Computed values

one Sc atom on suspended single-layer 1H-WSe<sub>2</sub> with two adjacent Se2 double vacancies, each an empty column, at the saddle point for penetration through the sheet by r2SCAN+rVV10 (remark: the spin state depends on the k-mesh) => atomic moment of scandium by Hirshfeld analysis 0.38 μ_B, total spin moment of the cell 1 μ_B